Computed values

| Formula | Theory | Remark | Migration barrier of the Pt_Cu–V_Cu complex [eV] |
|---|---|---|---|
| Pt migration in bulk Cu | DFT-r2SCAN | this method missed its lab check | 1.19 |